At the WC level, Cu2ICl (P-4m2) (remark: doubtful: it includes the strain energy of another functional's geometry) shows an energy of mixing from CuI and CuCl in the F-43m structure of 26.78 meV/atom.